* V3CrSe6 (space group No. 2): r2SCAN plasma frequency 0.61 eV, √⟨v_F²⟩ 1.18 ×10⁵ m/s, resistivity–mean free path product (ρλ) 174 ×10⁻¹⁶ Ω m², plasma frequency along the direction where it is lowest 0.45 eV, maximum plasma frequency 0.78 eV, electrical resistivity times electron mean free path (ρ·λ) for transport along the best axis 120 ×10⁻¹⁶ Ω m²
* Cu3K4CsF12 (space group No. 204): r2SCAN plasma frequency 0.24 eV, √⟨v_F²⟩ 0.18 ×10⁵ m/s, resistivity–mean free path product (ρλ) 162 ×10⁻¹⁶ Ω m², degree of spin polarization of the current 100 %
* SnPt2Ge2 (space group No. 12): r2SCAN plasma frequency 5.38 eV, √⟨v_F²⟩ 7.61 ×10⁵ m/s, resistivity–mean free path product (ρλ) 14.0 ×10⁻¹⁶ Ω m², plasma frequency along the direction where it is lowest 4.85 eV, maximum plasma frequency 5.87 eV, electrical resistivity times electron mean free path (ρ·λ) for transport along the best axis 12.8 ×10⁻¹⁶ Ω m²
* CuGdSi (space group No. 194): r2SCAN plasma frequency 3.25 eV, √⟨v_F²⟩ 4.00 ×10⁵ m/s, resistivity–mean free path product (ρλ) 21.6 ×10⁻¹⁶ Ω m², plasma frequency along the direction where it is lowest 2.25 eV, maximum plasma frequency 3.65 eV, electrical resistivity times electron mean free path (ρ·λ) for transport along the best axis 18.4 ×10⁻¹⁶ Ω m²
* Au4Pd3Mg2 (space group No. 12): r2SCAN plasma frequency 6.02 eV, √⟨v_F²⟩ 8.64 ×10⁵ m/s, resistivity–mean free path product (ρλ) 12.2 ×10⁻¹⁶ Ω m², plasma frequency along the direction where it is lowest 5.63 eV, maximum plasma frequency 6.30 eV, electrical resistivity times electron mean free path (ρ·λ) for transport along the best axis 11.2 ×10⁻¹⁶ Ω m²
* Sn3Sb8 (space group No. 166): r2SCAN+rVV10 plasma frequency 3.00 eV, √⟨v_F²⟩ 7.03 ×10⁵ m/s, resistivity–mean free path product (ρλ) 42.8 ×10⁻¹⁶ Ω m², plasma frequency along the direction where it is lowest 2.42 eV, maximum plasma frequency 3.25 eV, electrical resistivity times electron mean free path (ρ·λ) for transport along the best axis 37.5 ×10⁻¹⁶ Ω m²
* Cu4Ba3Si4 (space group No. 12): r2SCAN plasma frequency 2.84 eV, √⟨v_F²⟩ 3.51 ×10⁵ m/s, resistivity–mean free path product (ρλ) 22.5 ×10⁻¹⁶ Ω m², plasma frequency along the direction where it is lowest 2.53 eV, maximum plasma frequency 3.37 eV, electrical resistivity times electron mean free path (ρ·λ) for transport along the best axis 16.2 ×10⁻¹⁶ Ω m²
* Y2CuAu4Ga3 (space group P-4m2): r2SCAN plasma frequency 4.86 eV, √⟨v_F²⟩ 5.82 ×10⁵ m/s, resistivity–mean free path product (ρλ) 12.9 ×10⁻¹⁶ Ω m², plasma frequency along the direction where it is lowest 3.50 eV, maximum plasma frequency 5.41 eV, electrical resistivity times electron mean free path (ρ·λ) for transport along the best axis 10.3 ×10⁻¹⁶ Ω m²
* Ga3Ni2Y (space group No. 191): r2SCAN plasma frequency 3.77 eV, √⟨v_F²⟩ 4.47 ×10⁵ m/s, resistivity–mean free path product (ρλ) 17.3 ×10⁻¹⁶ Ω m², plasma frequency along the direction where it is lowest 3.57 eV, maximum plasma frequency 4.15 eV, electrical resistivity times electron mean free path (ρ·λ) for transport along the best axis 15.5 ×10⁻¹⁶ Ω m²
* Rh3Mg2Sb2 (space group No. 160): r2SCAN plasma frequency 3.81 eV, √⟨v_F²⟩ 7.18 ×10⁵ m/s, resistivity–mean free path product (ρλ) 24.8 ×10⁻¹⁶ Ω m², plasma frequency along the direction where it is lowest 2.58 eV, maximum plasma frequency 4.29 eV, electrical resistivity times electron mean free path (ρ·λ) for transport along the best axis 19.6 ×10⁻¹⁶ Ω m²
* AuCu4Pt (space group No. 71): r2SCAN plasma frequency 6.05 eV, √⟨v_F²⟩ 7.41 ×10⁵ m/s, resistivity–mean free path product (ρλ) 10.4 ×10⁻¹⁶ Ω m², plasma frequency along the direction where it is lowest 5.73 eV, maximum plasma frequency 6.58 eV, electrical resistivity times electron mean free path (ρ·λ) for transport along the best axis 8.08 ×10⁻¹⁶ Ω m²
* BiInMg4 (space group No. 123): r2SCAN plasma frequency 1.09 eV, √⟨v_F²⟩ 4.01 ×10⁵ m/s, resistivity–mean free path product (ρλ) 177 ×10⁻¹⁶ Ω m², plasma frequency along the direction where it is lowest 0.94 eV, maximum plasma frequency 1.16 eV, electrical resistivity times electron mean free path (ρ·λ) for transport along the best axis 168 ×10⁻¹⁶ Ω m²